Calculated properties

Calculations on the reactant complex of the gas-phase oxidative addition Ir(acac)(CO) + HBr → IrH(acac)Br(CO) (singlet; acac: acetylacetonate) with r2SCAN-D4//ωB97X-D3(BJ) (remark: not checked against measurements) yield an enthalpy at 298 K relative to the separated reactants of -105.0 kJ/mol.
With r2SCAN+rVV10//rev-vdW-DF2, we obtain for HCHO adsorbed on Mo(110) precovered with 10.7 O per nm² (1.12 nm² cell) (remark: the same calculation in rev-vdW-DF2 missed its lab check on clean surfaces; the layer has a lower arrangement that the search missed) an adsorption energy (negative if bound) of -2.27 eV.
Calculations on BCl₃ on fluorinated α-Al₂O₃(0001), terminal F density 5.1 nm⁻², bridging F density 5.1 nm⁻² (adsorbed as the whole molecule, 0.73 per square nanometre) with r2SCAN+rVV10 (remark: not checked against measurements; at best metastable, as a reacted form is lower in r2SCAN+rVV10) yield an adsorption energy (negative if bound) of -0.51 eV.
With r2SCAN+rVV10, we obtain for the reaction Si-C + H2S → Si-SH + H-C of one molecule with one Si-C bond in amorphous SiC:H with a hydrogen content of 42 at.% (simulation cell Si₄₀C₄₄H₆₀) (silicon–carbon bond of 1.9 Å taken as representative, attacked silicon with 4 C neighbours, leaving carbon bonded to 2 H and 2 Si at 106°, 108° and 109° to the bond, in the product) (remark: the glass is a bond-switching model) a Bader charge of the attacked Si of 2.64 e, a Bader charge of the leaving C of -0.72 e, a Bader charge of the molecule's S of -0.60 e and a Bader charge of the transferred H of 0.05 e.
Calculations on Al_In near the a-Al₂O₃/a-In₃GaZn₂O₈ interface (interface 1, depth 6.6 Å into a-In₃GaZn₂O₈, 6 oxygen neighbors) with HISS (remark: one site in one model; shallow levels aren't counted) yield a stable charge across the gap of amorphous In3GaZn2O8 of 0.00 e.
Calculations on titanium diffusing by the vacancy mechanism in cubic RuSi (ruthenium monosilicide) in No. 221 (Ru-site substitutional–vacancy pair, vacancy also on the Ru site) with optB86b-vdW on r2SCAN geometries (remark: the same calculation in r2SCAN missed its lab check; an upper bound; sensitive to the numerical settings) yield an activation energy of diffusion at a fixed vacancy concentration of 3.31 eV.
With rev-vdW-DF2, we obtain for one Zr_N substitutional defect in the outermost atomic plane of the ε-TaN(101̄1) surface with N termination (off-site relaxation of Zr) (remark: this method missed its lab check on pure metals) a substitution energy (Zr taken from solid Zr, N returned to gaseous NH3 minus 3/2 H2) of 2.58 eV.
With rev-vdW-DF2 on r2SCAN+rVV10 geometries, we obtain for the reaction Na-O + H2 → Na-H + H-O of one molecule with one Na-O bond in Na₂Si₂O₅ glass (at one 2.34 Å bond picked for a low transition state and for a low product, with the attacked Na bonded to 4 O, and the leaving O to 1 Si and 3 Na at angles of 101°, 104° and 135° to the bond) (remark: the same calculation in r2SCAN+rVV10 missed its lab check on reaction energies; a learned potential made the glass; other bonds change too; the search is unsure in glasses with a metal; the attacked bond doesn't fully break) a reaction energy (from the free gas and the empty glass, negative if favourable) of 0.54 eV.
With rev-vdW-DF2, we obtain for PH₃* on Al/Cu-terminated θ-CuAl₂(101) a zero-point energy change on adsorption of 0.08 eV, a net Bader charge on the adsorbate of 0.07 e, a work function change on adsorption (one adsorbate per 1.41 nm²) of -0.42 eV and a highest harmonic wavenumber of the adsorbate of 2326 cm-1.
Calculations on the nitrogen–magnesium complex (N_P–Mg_Ga) in GaP (gallium phosphide) (most favourable atomic arrangement for each defect charge) with DFT-HSE06 (remark: not checked against measurements) yield a change in formation energy at a hydrostatic volume change of -1.5% (charge -1, Fermi level at the valence band top) of -140 meV, a change in formation energy at a hydrostatic volume change of +1.5% (charge -1, Fermi level at the valence band top) of 132 meV, a change in formation energy at -2% biaxial strain in the (001) plane in the most favourable orientation (charge -1, Fermi level at the valence band top) of -310 meV, a change in formation energy at +2% biaxial strain in the (001) plane in the most favourable orientation (charge -1, Fermi level at the valence band top) of 50 meV, a change in formation energy at -1% strain under uniaxial stress along [110] in the most favourable orientation (charge -1, Fermi level at the valence band top) of -123 meV and a change in formation energy at +1% strain under uniaxial stress along [110] in the most favourable orientation (charge -1, Fermi level at the valence band top) of 5 meV.
Calculations on a Zn atom (neighbours O at 1.86, 1.94, 2.05 and 2.12 Å; nearest metal Zn at 2.71 Å; 2.72 Å from the defect) at an O vacancy (charge +2; the missing O was bonded to 2 In, 1 Ga and 1 Zn; nearest metals In at 2.1 Å, Ga at 2.4 Å, In at 2.7 Å, Zn at 2.7 Å and In at 3.5 Å) in amorphous In-Ga-Zn-O (In:Ga:Zn = 2:1:1) with HSE06 on r2SCAN geometries (remark: such values missed their lab check; a learned potential made the glass) yield a quadrupole coupling C_Q of ⁶⁷Zn of -27.9 MHz and a field-gradient asymmetry η of 0.83.
Calculations on the band of the O-H stretch of weakly hydrogen-bonded OH bonded to Si (one mode per cell) at the reacting site before the step O-MoOCl3* + H2S → O-MoOCl2(SH)* + HCl (earlier: MoOCl4 binds at O-H and loses Cl as HCl) on OH-terminated α-cristobalite SiO₂(101) with 4.9 single Si-OH groups per nm² (slab model with a cell area of 1.6 nm²) with r2SCAN+rVV10 yield a mean length of the stretching bonds of 0.962 Å, a Cartesian force constant between the bond's two atoms (along the bond) of 49.3 eV/Å² and a hydrogen-bond length from H to Cl of 2.69 Å.
With RPBE, we obtain for P substituting for Ru at the Σ5 (210)[001] symmetric tilt grain boundary in CsCl-type RuAl (0.84 solute atoms per nm²) (remark: not checked against measurements) a segregation energy from the same sort of site in bulk RuAl (negative if bound) (most stable site) of -2.43 eV.
With HSE06 ΔSCF on r2SCAN+rVV10 geometries, we obtain for a C atom (in C3H8HfN; bonded to 2 H, N and C) of the adsorbed product of the step O-H* + (O)2Hf(NEtMe)2* → (O)3Hf(NEtMe)* + HNEtMe (earlier: Hf(NEtMe)4 binds at O-H and loses NEtMe as HNEtMe, then the grafted group loses NEtMe as HNEtMe to another O-H) on monoclinic HfO₂(001) hydroxylated to 7.6 bridged OH groups/nm² (at a coverage of 0.95/nm²) (remark: its lab check passed, but had no case like this; the product may have lower forms) a core-level C 1s binding energy (from the vacuum level of the adsorbate-free surface, calibrated to one measured line) of 290.87 eV.
Calculations on a freestanding (010)-oriented HfO₂ thin film 6 cation layers thick, cut from the ferroelectric orthorhombic Pca2_1 phase (polar axis c, 2×1 cell, bare, doped with 1 La for Hf and 1 interstitial H per 53 Å² cell, dopants in the middle layers) with r2SCAN+rVV10 (remark: not checked against measurements) yield a mean change on doping in the bond vectors of cation layer 1 (counted from the face with the higher vacuum level before doping) of 0.04 Å, a mean change on doping in the bond vectors of cation layer 2 (counted from the face with the higher vacuum level before doping) of 0.10 Å, a mean change on doping in the bond vectors of cation layer 3 (counted from the face with the higher vacuum level before doping) of 0.18 Å, a mean change on doping in the bond vectors of cation layer 4 (counted from the face with the higher vacuum level before doping) of 0.29 Å, a mean change on doping in the bond vectors of cation layer 5 (counted from the face with the higher vacuum level before doping) of 0.34 Å and a mean change on doping in the bond vectors of cation layer 6 (counted from the face with the higher vacuum level before doping) of 0.21 Å.
Calculations on W on Hf's site next to interstitial O in HfZrO4 in Pc (polar orthorhombic phase, Hf and Zr in alternate (001) planes, charge -1, spin 1/2, about C1 symmetry, nucleus: W with 7 O at 1.85 to 2.24 Å, part of the defect and with the most spin) with r2SCAN on HSE06 geometries yield a net spin on the atom (in its Voronoi cell) of 0.744 electrons.
With r2SCAN molecular dynamics, we obtain for the recoil ejection of SiH from the surface of pristine Si(100) in the p(2×2) buckled-dimer reconstruction after an uptake of 0.8 HBr nm⁻² (SiH group with 3 Si–Si bonds to the solid and its Si at 2.02 Å below the outermost atom, launched as a whole with 8.174 eV along the outward normal, 1.18 nm² surface cell, T = 0 K, single trajectory) a force pulling the SiH back (at 7.47 fs) of 3.58 eV/Å, a force pulling the SiH back (at 15.62 fs) of 4.76 eV/Å, a force pulling the SiH back (at 26.1 fs) of 3.99 eV/Å, a force pulling the SiH back (at 39.28 fs) of 1.52 eV/Å, a force pulling the SiH back (at 56.06 fs) of 0.84 eV/Å and a force pulling the SiH back (at 76.09 fs) of 0.24 eV/Å.
With LAK ΔSCF on r2SCAN geometries, we obtain for a Ga atom (neighbours O at 1.86, 1.87 and 1.89 Å; H at 1.53 Å; nearest metal Zn at 2.86 Å; 1.53 Å from the defect) at an O vacancy holding one H (charge -1; as H on metal; the missing O was bonded to 2 Ga and 1 Zn; nearest metals Ga at 1.6 Å, Zn at 1.7 Å, Ga at 1.9 Å, Ga at 2.9 Å and Zn at 3.4 Å) in amorphous In-Ga-Zn-O (In:Ga:Zn = 1:3:2) (remark: not checked against measurements; a learned potential made the glass; it may ionize in a larger cell; metals trap two of the electrons, and in HSE06 such forms are almost never as stable as charge +1; without the cell's charged background, about 0.2 eV higher per unit of positive charge) a core-level Ga 2p binding-energy shift (relative to its element's mean in the defect-free film) of -0.32 eV.
With rev-vdW-DF2, we obtain for the reaction Ir(EtCp)(chd)* → Ir(cyclo[CH2CHCHCHCHCH])(EtCp)* + H* on Ir(111) precovered with 3.7 NH per nm² (1.61 nm² cell, chd: 1,3-cyclohexadiene) (remark: this method missed its lab check on clean surfaces' barriers; the layer has a lower arrangement that the search missed; the search may have missed a lower arrangement of the layer; any barrier to entering the layer is left out) an energy of the transition state relative to the gas-phase reactant of 0.04 eV.
With PBEsol on HSE06 geometries, we obtain for the hydrogen–yttrium complex (Hᵢ–Y_Ti) in anatase (titanium dioxide) (charge +1, spin 1/2, about Cs symmetry, nucleus: O with 3 Ti at 1.92 to 2.00 Å, 2.67 Å from the atom with the most spin, mean of 2 alike) (remark: a lower, rearranged state exists) an isotropic ¹⁷O hyperfine coupling a of -7.83 MHz, an axial ¹⁷O hyperfine coupling b (A∥ = a + 2b) of -10.0 MHz and a net spin on the atom (in its Voronoi cell) of 0.063 electrons.
Calculations on an O atom (bonded to 1 Ga and 2 Zn; 2.73 Å from the defect) at an O vacancy (charge 0; the missing O was bonded to 4 Zn; nearest metals Zn at 1.5 Å, Zn at 1.5 Å, Zn at 1.9 Å, Zn at 2.4 Å and Zn at 3.4 Å) in amorphous oxide of Ga and Zn in the atomic ratio 1:5 with LAK on r2SCAN geometries (remark: such values missed their lab check; a learned potential made the glass) yield a quadrupole coupling C_Q of ¹⁷O of 3.39 MHz.
With PBEsol with a finer k-mesh on r2SCAN+rVV10 geometries, we obtain for a ferroelectric o-phase (Pca21) Hf₀.₅Zr₀.₅O₂ (001) layer between two grounded Ag (110) contacts (monodomain ordered-alloy ferroelectric 8 cation layers thick, fcc Ag constrained to its in-plane lattice, abrupt interfaces, polarization with respect to Fm-3m fluorite) (remark: the same calculation in r2SCAN+rVV10 missed its lab check; the electrode is strained by up to 6.8%; an electrode reconstructed; includes any change in the interface's bonding) a change in the electron barrier on polarization switching (pointing away from the electrode minus toward it) of 0.48 eV.
Calculations on an O atom (bonded to 2 Ga and 2 Zn at 1.87 to 2.37 Å) in amorphous oxide of Ga and Zn in the atomic ratio 2:1 (defect-free, melt-quenched sample 8) with r2SCAN with semicore states (remark: such values missed their lab check; a learned potential made the glass) yield a quadrupole coupling C_Q of ¹⁷O of 4.04 MHz.
Calculations on the reaction F* + H* → HF (ligand's removal by adsorbed hydrogen; following HF → F* + H*) on bare Ta(110) (1.23 nm² cell) with transition-state theory on r2SCAN+rVV10 (remark: not checked against measurements; the products lie above the transition state) yield a log10 of the rate constant of crossing the barrier in s⁻¹ (100 °C) of -25.0, a log10 of the rate constant of crossing the barrier in s⁻¹ (200 °C) of -16.6, a log10 of the rate constant of crossing the barrier in s⁻¹ (300 °C) of -11.2 and a log10 of the rate constant of crossing the barrier in s⁻¹ (400 °C) of -7.4.